Computed values

Compound; Case; Theory; Mean bond length of Mg [Å]
w-BeO:Mg with Mg at 4.17% of cation sites; zero external stress, random alloy modelled by one Be46Mg2O48 SQS; r²SCAN+rVV10; 1.869